Simulation summary

ZrCu4Mg (No. 216)
functional: r2SCAN-L
atomic volume: 14.5 Å³ per atom

Sc2AgCu2 (No. 139)
functional: r2SCAN+SOC
remark: doubtful: it includes the strain energy of another functional's geometry
formation energy from the elements: -0.25 eV per atom

C10H8Br2F2N2Pd (No. 2)
functional: rVV10
a-axis length: 4.556 Å
unit-cell parameter b: 7.668 Å
cell length c: 9.034 Å
density: 2.554 g/cm³
average distance from each atom to its closest neighbor: 1.310 Å
shortest bond length from F to its first coordination sphere: 2.003 Å

LaAu4Al3 (No. 123), cell parameters taken from LaAu4Ga3
functional: WC
remark: doubtful
density of states within about 0.2 eV of the Fermi energy: 0.526 states/eV per atom

Pt4Cu3 (No. 146)
functional: LDA
remark: doubtful: it includes the strain energy of another functional's geometry
formation energy from the elements: -0.08 eV per atom

titanium diboride (No. 191), cell parameters taken from CrB2
functional: LDA
density of states within about 0.2 eV of the Fermi energy: 0.080 states/eV per atom

Sc3Co2Ga (No. 123), ferromagnetic order
functional: PBEsol
net spin moment: 0.10 Bohr magnetons per atom

CdZrSi2O7 (No. 5)
functional: LAK
median energy of optical excitations: 10.81 eV

ScLaAl2O6 (No. 164)
functional: PBEsol
atomic volume: 11.8 Å³ per atom

Cd3ZnS2Te2 (No. 160), +1% equibiaxial strain in (0001)
functional: HSE06
calculated lowest direct bandgap: 0.997 eV
strain energy per atom: 1.613 meV/atom
average in-plane stress (σxx + σyy)/2 (tensile > 0): 0.892 GPa

AlB2-type NbB2 (P6/mmm)
functional: HSE12s
density of states within about 0.2 eV of the Fermi energy: 0.290 states/eV per atom
⟨vF⟩: 9.798 10⁵ m/s

Y2CuGe6 (No. 38), ε_[010] = +1%, uniaxial
functional: r2SCAN
atomic volume: 19.5 Å³ per atom

YScZnIn (No. 129)
functional: PET-MAD-S 1.6 (machine-learned potential)
atomic volume: 22.5 Å³ per atom

NaHfPO5 (C2/c)
functional: PBEsol
remark: doubtful
harmonic average of the effective mass of holes over crystal directions: 0.907 m0

Nb2CoAl3 (No. 65)
functional: PBEsol+SOC
net spin moment: 0.12 Bohr magnetons per atom

NbNi2 (No. 194), (0001)-plane biaxial strain: -3%, cell clamped out of plane
functional: CHGNet 0.3.0 (machine-learned potential)
strain energy per atom: 28.35 meV/atom
average in-plane stress (σxx + σyy)/2 (tensile > 0): -12.39 GPa